First-principles data

Compound & Case & Method & Remark & Result \\
\hline
isolated neutral Br–Pb diatomic system & vs. E$_{cm}$, classical scattering on the repulsive part of V(r), lowest state found & scalar-relativistic LDA & not checked against measurements & momentum-transfer cross section (at 100 eV) 5.30 Å²; momentum-transfer cross section (at 300 eV) 3.41 Å²; momentum-transfer cross section (at 1000 eV) 1.95 Å²; momentum-transfer cross section (at 3000 eV) 1.06 Å² \\
an isolated pair of neutral Cl and Cd atoms & lowest electronic state found, classical scattering by the repulsive part of the potential, by centre-of-mass energy & scalar-relativistic ωB97M-V & not checked against measurements & momentum-transfer cross section (at 100 eV) 4.03 Å²; momentum-transfer cross section (at 300 eV) 2.44 Å²; momentum-transfer cross section (at 1000 eV) 1.31 Å² \\